Compound	Symmetry	Case	Functional	Remark	Result
2×1-reconstructed Ge(001), otherwise H-terminated	-	reaction SiCl4(g) → SiCl3* + Cl* (dissociative adsorption) at the two atoms of one dimer (bare Ge and bare Ge), in-plane supercell area 2.56 nm²	transition-state theory on r2SCAN+rVV10	this method missed its lab check on barriers	common logarithm of the barrier-crossing frequency per free site, in s⁻¹, from the gas at 1 Torr and 300 °C 0.2; common logarithm of the barrier-crossing frequency per free site, in s⁻¹, from the gas at 1 Torr and 400 °C 0.4; common logarithm of the barrier-crossing frequency per free site, in s⁻¹, from the gas at 1 Torr and 500 °C 0.6; log10 of the rate constant in s⁻¹ from the adsorbed state at 300 °C 7.6; log10 of the rate constant in s⁻¹ from the adsorbed state at 400 °C 8.3; log10 of the rate constant in s⁻¹ from the adsorbed state at 500 °C 8.8
interstitial O atom in the vicinity of the a-Al2O3/a-InGaZnO4 interface	-	on the a-InGaZnO4 side, 2.3 Å from interface 1, bonds: 2 O at charge +2, 2 Ga and 1 Zn at charge -2, Fermi level at the valence band maximum of a-InGaZnO4, chemical potential from O2 molecules	DFT-HSE06	one site in one model; includes a wider rearrangement of the stack; not checked against measurements	formation energy of the +2 charge state -1.16 eV
surface reaction Al(CH3)3(ads) + RuF5(ads) → Al(CH3)3F(ads) + RuF4(ads) on Ru(0001)	-	-	harmonic transition-state theory on RPBE//rev-vdW-DF2	a lower path, on which other bonds change too, may exist; no saddle, as the path falls straight to the products; further bonds break past the saddle	common logarithm of the rate constant of the forward reaction in s⁻¹ per site, at 200 °C and unit coverages 6.5; common logarithm of the rate constant of the forward reaction in s⁻¹ per site, at 300 °C and unit coverages 7.5; common logarithm of the rate constant of the forward reaction in s⁻¹ per site, at 400 °C and unit coverages 8.3
rutile SnO2	-	point defect Al_Sn, direction-averaged, defect charge -1, carrier-phonon scattering not included	r2SCAN + T-matrix and Boltzmann transport	this method missed its lab check on dopants that give free carriers; the defect's scattering is probably a little low	κL at 300 K with 1 × 10¹⁷ defects/cm³ 47.1 W m-1 K-1; κph (T = 300 K, n_def = 1 × 10¹⁸ cm⁻³) 47.0 W m-1 K-1; phonon thermal conductivity at 300 K and a defect density of 1 × 10¹⁹ cm⁻³ 46.0 W m-1 K-1; lattice thermal conductivity (LTC) with 1 × 10^20 defects/cm^3 at T = 300 K 38.6 W m-1 K-1; lattice thermal conductivity at 300 K for a defect concentration of 1 × 10²¹ cm⁻³ 20.4 W m-1 K-1
heavily doped InGaZnO4 (R3m) in which 3.1×10²¹ hafnium atoms per cm³ replace 25% of the gallium atoms	-	host crystal with unmixed Ga and Zn layers at its undoped r2SCAN lattice constants, regularly spaced neutral dopants, without spin-orbit effects	TASK on r2SCAN geometries	the same calculation in HSE06 missed its lab check	shift of the absorption onset to higher energy on filling the rigid bands of the undoped host with as many electrons 1.906 eV; m*_opt (undoped host, rigid bands, same electron concentration) 0.655 m₀; unscreened Drude plasma frequency of the pure host with equivalent rigid-band electron doping 2.54 eV
Si in place of one Ti atom 5.1 Å below the Si/Ti-terminated Ti5Si3(0001) surface	-	structural relaxation displaces silicon from the site	BEEF-vdW on rescaled rev-vdW-DF2 geometries	the same calculation in rev-vdW-DF2 missed its lab check on pure metals	ΔE_sub (Si from Si(s), Ti to Ti(s)) 2.34 eV
1T-ZrSe2 (monolayer, free-standing), defect: Cl adatom	-	-	DFT-HSE06	depends on the cell's size; one charge is never the lowest in HSE06 (negative U); such values missed their lab check	(1+/0) thermodynamic transition level above the valence band edge 0.45 eV; (1+/0) thermodynamic transition level below the conduction band edge 0.76 eV; (+1/0) charge transition level relative to the vacuum level -5.73 eV
the gas-phase dissociation RhCp(CO)(py) → Rh(CO)(py) + Cp	-	py: pyridine	ωB97M-V//ωB97X-D3(BJ)	not checked against measurements	bond cleavage energy at 0 K 2.97 eV
polar o-Hf0.5Zr0.5O2 co-doped with cation-site Y (3.12%) and anion-site H (1.56%)	-	σ = 0, Zr16Hf15YO63H SQS (one configuration), monodomain, direction 1 = longest axis, direction 3 = +P defined from the fluorite structure	DFT-r2SCAN	not checked against measurements	d33 -1.7 pm/V; d31 -3.5 pm/V; d32 -2.3 pm/V; d15 -3.2 pm/V; d24 7.4 pm/V; effective piezoelectric coefficient d33,f of a clamped film along c -3.44 pm/V
zinc-blende GaAs	F-43m	Sr on Ga's site	r2SCAN with HSE06 band edges	a further charge may be stable; this method missed its lab check	most positive stable charge 0.00 e; lowest value of q among the stable charge states -1 e
180° polarization domain wall on the (010) plane of orthorhombic HfO2 (space group No. 29, Pca2_1)	-	tetragonal pattern retained, polar layers in registry, -2% biaxial strain perpendicular to the polar axis	DFT-r2SCAN	not checked against measurements	wall energy 477.9 mJ/m²; barrier to translate the whole wall by one step with each O remaining in its original cation tetrahedron 58.3 mJ/m²; difference in polarization between the two sides of the wall, O staying in its cation tetrahedron 117.5 μC/cm2
the gas-phase dissociation MoCl4Br⁻ → MoCl3Br⁻ + Cl	-	-	ωB97M-V//ωB97X-D3(BJ)	not checked against measurements; far from the other functionals	reaction energy for dissociation at 0 K 3.15 eV
H-transfer step from adsorbed SiHCl to the W(110) surface, SiHCl* → SiCl* + H*	-	-	RPBE//rev-vdW-DF2	-	forward barrier Ea,fwd, referenced to the adsorbed reactant 0.03 eV
hexagonal La2O3	P-3m1	Ge on La's site next to a vacancy of O, in its lowest form at each charge	DFT-r2SCAN	not checked against measurements	charge-state +3 relaxation volume, Fermi level pinned to the valence band edge 3.9 Å^3; relaxation volume of the defect with charge +3, electron chemical potential at the CBM 4.8 Å^3; biaxial strain coefficient of the formation energy ((001) plane, tensile strain positive) in charge state +3, Fermi energy at the valence-band maximum 254 meV/%; strain derivative of the defect formation energy for uniaxial stress along [100] (tensile strain positive), charge state +3, EF at the VBM, minimum over defect orientations -15 meV/%; max ∂E_form/∂ε for [100] uniaxial stress, tension positive, maximum taken over orientations, charge state q = +3, εF = VBM 87 meV/%
amorphous In-Ga-Zn oxide (In:Ga:Zn = 5:1:3)	-	24 Zn atoms, defect-free, quenched sample 2	DFT-r2SCAN	not checked against measurements; a learned potential made the glass	site-to-site standard deviation of the initial-state zinc 1s core-level shift 0.24 eV; most negative Zn 1s core-level binding-energy shift from the average (initial-state approximation) -0.56 eV; maximum ΔEB(Zn 1s) (initial-state, relative to the atoms' mean) 0.56 eV
GaSb-I	-	point defect Ru_Ga	DD-RSH-CAM	an unsure finite-size correction; a charge may not be stable; not converged with the cell's size	zero-phonon line for hole capture in charge state -1 0.78 eV; structural relaxation energy after a defect of charge -1 captures a hole 0.31 eV; avg. phonon energy (h⁺ capture at q = -1) 15 meV; lower limit on the Huang–Rhys factor for hole capture by a center of charge -1 20.8; classical barrier ΔEb for non-radiative hole capture in the -1 charge state 0.17 eV; photoluminescence peak energy for radiative recombination of a valence-band hole with the defect in charge state -1 0.46 eV
gaseous PbI2⁻	-	doublet, anion of: lead diiodide	ωB97X-D3(BJ)	-	harmonic frequency ω_1 (of 3 modes, lowest first) 38 cm⁻¹; harmonic frequency ω_2 (of 3 modes, lowest first) 141 cm⁻¹; harmonic frequency ω_3 (of 3 modes, lowest first) 149 cm⁻¹
cubic BAs	-	point defect Sn_As, at the chemical-potential limit giving the lowest formation energy, Δμ(Sn) = -0.16 eV, Δμ(As) = 0 eV (elemental references)	r2SCAN with HSE06 band edges	not checked against measurements	E_form at the VBM (q = 0) 2.88 eV; E_form at the VBM (q = -1) 3.12 eV; formation energy with the Fermi level at midgap 2.21 eV
NiSi	Pnma, #62	point defect Mo_Ni	DFT-r2SCAN	not checked against measurements	E_sol(Mo), μ_Mo = E_bulk(Mo), μ_Ni = E_bulk(Ni) 1.51 eV
a 5-atom Co cluster on monolayer WS2	-	lowest form found, unreacted with the surface	DFT-PBEsol	the same calculation in r2SCAN+rVV10 missed its lab check	binding energy per atom relative to isolated adatoms (positive = bound) 0.59 eV; adatom detachment energy (one atom, final state an isolated adatom) 0.50 eV; ΔE per atom relative to bulk metal 2.06 eV; average energy per atom needed to remove all atoms of the cluster from the surface to vacuum as free atoms 3.75 eV
Al–Sc co-doped polar o-phase HfO2 (Pca2_1) with Al on 6.25% and Sc on 6.25% of cation sites, compensated by vacancies on 3.12% of O sites	-	σ = 0, Hf28Al2Sc2O62 SQS (one configuration), monodomain, direction 1 = longest axis, direction 3 = +P defined from the fluorite structure	DFT (LDA)	not checked against measurements; the polar phase is strongly distorted; functionals disagree widely	piezoelectric constant e33 -0.20 C m⁻²
gas-phase dissociative ionization e⁻ + MoCl(NCMe) → Mo(NCMe)⁺ (rearranged) + Cl + 2 e⁻	-	NCMe: acetonitrile	ωB97M-V//ωB97X-D3(BJ)	not checked against measurements; a ground state's spin is unsure	thermochemical threshold Eth(0 K) 9.99 eV
product complex of the gas-phase ligand exchange Cu(acac)2 + Zn(C2H5)2 → Cu(C2H5)(acac) + Zn(C2H5)(acac)	-	doublet; acac: acetylacetonate	ωB97M-V//ωB97X-D3(BJ)	not checked against measurements	enthalpy relative to the separated reactants at 298 K -68.3 kJ/mol
pair of neutral Ag atoms in vacuum	-	lowest state found, head-on (180° c.m. scattering), c.m. energies	scalar-relativistic ωB97M-V	not checked against measurements	classical turning point at 1 eV 2.014 Å; classical turning point at 3 eV 1.907 Å; classical turning point at 10 eV 1.716 Å; classical turning point at 30 eV 1.491 Å; classical turning point at 100 eV 1.209 Å; classical turning point at 300 eV 0.950 Å
BN	F-43m	C on N's site, charge 0, spin 1/2, about C3v symmetry, nucleus: C with 4 B at 1.56 to 1.74 Å, part of the defect and with the most spin	r2SCAN on HSE06 geometries	in a test radical the isotropic part was over 25% off the all-electron value	isotropic HFCC for ¹³C 38.7 MHz; dipolar part of the ¹³C hyperfine interaction, (A∥ − A_iso)/2 40.2 MHz
the aqueous conversion of [Y(C6H4O2)(H2O)6]⁺ (square antiprismatic, singlet, ligand bound by 2 phenolic O) to [Y(C6H4O2)(H2O)6]⁺ (dodecahedral, singlet, ligand bound by 2 phenolic O)	-	ligand, in any protonation state: catecholate	ωB97M-V/SMD//B3LYP-D4 with 12 explicit outer waters and a learned potential's vibrations	not checked against measurements; unsure by about 10 kJ/mol	standard free energy change ΔG° at 25 °C 2.0 kJ/mol
gas-phase dissociative ionization e⁻ + As(OEt) → As⁺ + OEt + 2 e⁻	-	-	CCSD(T)//ωB97X-D3(BJ)	not checked against measurements; an atom's spin-orbit lowering may be too small; a structure keeps a stray imaginary mode	thermochemical threshold Eth(0 K) 12.45 eV
epitaxial Fe film lattice-matched in plane to fcc Co(110)	-	-	r2SCAN+rVV10	this method missed its lab check on wetting	ΔE per atom for adding monolayer 1 from unstrained bulk metal (< 0 for wetting) -0.15 eV; energy per atom to add ML 2, referenced to strain-free bulk metal 0.12 eV; energy per atom to add ML 3, referenced to strain-free bulk metal 0.03 eV; surface energy change Δγ at 1 ML, with the film metal referenced to its bulk -0.28 J/m²; Eb(1 ML) = (E_slab + N E_atom − EML/slab)/N 5.04 eV; ΔE_bury per atom (first ML beneath one substrate layer) 0.20 eV
glassy Si2N2O	-	reaction Si-O + HCl → Si-Cl + H-O of one molecule with one Si-O bond, single typical site: bond length 1.64 Å, Si under attack with 1 O and 3 N neighbors, departing O with 2 Si neighbors and a bond angle of 126°	PBE0-D3(BJ) on r2SCAN+rVV10 geometries	not checked against measurements; a learned potential made the glass	energy of the unreacted molecule adjacent to the bond vs. the isolated molecule and guest-free glass -0.08 eV
an extra Cu atom in amorphous SiO2 of ordinary density, built by bond switching	-	charge -1, Fermi level at mid-gap, mean over cells' lowest sites	HSE06 on r2SCAN geometries	not checked against measurements; the glass is a bond-switching model	incorporation energy relative to an isolated Cu atom 1.38 eV
α-cristobalite SiO2(101) with 4.9 Si-CH3 per nm²	-	surface C atom (bonded to 3 H, and to N of the adsorbate; 1.1 Å above the adsorbate-free surface's top heavy atom) beside reacted NF3 (split into CH3F2N (with CH3 from the slab, with no bond to the surface) and F (on Si)), coverage 0.61 per nm²	HSE06 ΔSCF on r2SCAN+rVV10 geometries	its lab check passed, but had no case like this; other products may be lower	C 1s core-electron binding energy (CEBE) from the adsorbate-free substrate's vacuum level on a scale anchored to one measured line 291.31 eV
a-Al2O3 with OH coverage of 7.2 nm⁻²	-	surface O atom (bonded to 3 Al; accepting an H bond from O; 2.9 Å below the adsorbate-free surface's top heavy atom) beside intact adsorbed TiI4, surface coverage 0.90 nm⁻²	r2SCAN+rVV10	one small patch, and a learned potential made the glass; the surface is metastable, as it has a lower form; partly dissociated, with a bond stretched by over 18%; a bond of the surface opens	distance from O to its nearest bonded Al neighbour 1.80 Å; distance from O to its farthest bonded Al neighbor 1.92 Å; acceptor···H separation in the H bond accepted from O–H 1.65 Å